Calculated properties

ReO₂⁻ + F dissociation channel of isolated ReO₂F⁻ | ωB97M-V//ωB97X-D3(BJ) (remark: not checked against measurements) | dissociation energy at 0 K 5.70 eV
the gas-phase dissociation CHBr2⁺ → CHBr⁺ + Br | ωB97M-V//ωB97X-D3(BJ) (remark: not checked against measurements) | dissociation energy at 0 K 3.85 eV
the gas-phase dissociation Si(NCO)2⁻ → Si(NCO)⁻ + NCO | ωB97M-V//ωB97X-D3(BJ) (remark: not checked against measurements) | dissociation energy at 0 K 4.75 eV
gas-phase dissociation SiH3(CH2SiMe3)⁺ → SiH2(CH2SiMe3) + H⁺ | ωB97M-V//ωB97X-D3(BJ) (remark: not checked against measurements) | dissociation energy at 0 K 8.17 eV
the gas-phase dissociation TeH(tBu)⁺ → Te(tBu)⁺ + H | ωB97M-V//ωB97X-D3(BJ) (remark: not checked against measurements) | dissociation energy at 0 K 2.70 eV
gas-phase dissociation Rh(allyl)(CO)2⁺ → Rh(CO)2⁺ + allyl | ωB97M-V//ωB97X-D3(BJ) (remark: not checked against measurements; a ground state's spin is unsure) | dissociation energy at 0 K 3.21 eV
gas-phase reaction Ti(SH)₃⁻ → Ti(SH)₂⁻ + SH | ωB97M-V//ωB97X-D3(BJ) (remark: not checked against measurements; a ground state's spin is unsure) | dissociation energy at 0 K 3.85 eV
gas-phase dissociation IrCp(CO)(PH3)⁺ → IrCp(CO)⁺ + PH3 | ωB97M-V//ωB97X-D3(BJ) (remark: not checked against measurements) | dissociation energy at 0 K 2.66 eV
gas-phase dissociation MoO(acac)2⁺ → Mo(acac)2 + O⁺, acac: acetylacetonato | ωB97M-V//ωB97X-D3(BJ) (remark: not checked against measurements; far from the other functionals) | dissociation energy at 0 K 14.17 eV
the gas-phase dissociation SnH(NH2)3⁻ → SnH(NH2)2⁻ + NH2 | ωB97M-V//ωB97X-D3(BJ) (remark: not checked against measurements; the ion is at best metastable) | dissociation energy at 0 K 1.18 eV
gas-phase dissociation MoMeCl3⁻ → MoCl3 + CH3⁻ | ωB97M-V//ωB97X-D3(BJ) (remark: not checked against measurements) | dissociation energy at 0 K 4.61 eV
gas-phase dissociation Pt(O2CH)⁺ → Pt + O2CH⁺ (rearranged) | ωB97M-V//ωB97X-D3(BJ) (remark: not checked against measurements; a ground state's spin is unsure) | dissociation energy at 0 K 2.01 eV
reaction InH₂Br⁺(g) → InHBr(g) + H⁺(g) | ωB97M-V//ωB97X-D3(BJ) (remark: not checked against measurements) | dissociation energy at 0 K 6.70 eV
gas-phase dissociation Mo(CO)4(NMe3)⁺ (rearranged) → Mo(CO)4 + NMe3⁺ | ωB97M-V//ωB97X-D3(BJ) (remark: not checked against measurements; far from the other functionals) | dissociation energy at 0 K 2.28 eV
Ga + Br⁻ dissociation channel of gas-phase GaBr⁻ | ωB97M-V//ωB97X-D3(BJ) (remark: not checked against measurements) | dissociation energy at 0 K 1.13 eV
gas-phase dissociation Pt(allyl)2⁺ → Pt(allyl) + allyl⁺ | ωB97M-V//ωB97X-D3(BJ) (remark: not checked against measurements) | dissociation energy at 0 K 4.58 eV